Within LDA, Pt₄TeS₃Se₄ [#8] (remark: doubtful: it includes the strain energy of another functional's geometry) is found to have a mixing enthalpy with respect to P2/m PtSSe and P2/m PtTeSe of 17.49 meV/atom.